Calculated properties

[r2SCAN on r2SCAN+rVV10 geometries] (101) face of alpha-cristobalite SiO2 with 2.4 O-bound trimethylsilyl groups and 2.4 OH groups per square nanometre, Hf atom (in a molecule with no bond to the surface; bonded to 4 N) of intact adsorbed Hf(NEtMe)4, areal coverage of 0.61 per square nanometer (remark: one of several forms of this termination): ground-state partial charge on Hf from Bader analysis = 2.32 e, Bader charge of Hf with the core hole (hole charge included) = 2.31 e, increase in the adsorbate's Bader electron population with the core hole (an overestimate of the charge transfer) = 0.06
[HSE06] monoclinic hafnium oxide, Ca_Hf–H_i center, energetically preferred configuration in each charge state (remark: not checked against measurements): formation energy relative to the unstrained crystal at -1.5% hydrostatic volume strain, charge -1, Fermi energy at the valence band edge = 166 meV, formation energy relative to the unstrained crystal at +1.5% hydrostatic volume strain, charge -1, Fermi energy at the valence band edge = -159 meV, strain-induced shift in formation energy under -2% in-plane biaxial strain on (001), q = -1, E_F = E_VBM = 407 meV, strain-induced shift in formation energy under +2% in-plane biaxial strain on (001), q = -1, E_F = E_VBM = -357 meV, formation energy relative to the unstrained crystal at -1% strain under [100] uniaxial stress, charge -1, Fermi energy at the valence band edge = 112 meV, formation energy relative to the unstrained crystal at +1% strain under [100] uniaxial stress, charge -1, Fermi energy at the valence band edge = -116 meV
[rev-vdW-DF2] Ru(0001) + 1/4 ML O (hcp hollows, 2×2), band of the in-plane vibration of H bonded to three Ru (the higher in wavenumber of 2 such; 2 modes per cell) at the reacting site after the step H2 → H* + H* (H2 dissociates at a bond to H), cell area 1.0 nm² (remark: such values missed their lab check in r2SCAN+rVV10; the product may have lower forms): harmonic band position averaged over modes with intensities as weights = 775 cm^-1
[HSE06-D3(BJ)] β-Si3N4(10-10) with 4.5 NH2 and 4.5 NH per nm², band of the scissor of NH2 bonded to Si (2 modes per cell) at the reacting site before the step N-H* + SiMe3(NMe2) → N-SiMe3* + HNMe2, 1.3 nm² cell (remark: such values missed their lab check in r2SCAN+rVV10): harmonic band position averaged over modes with intensities as weights = 1593 cm^-1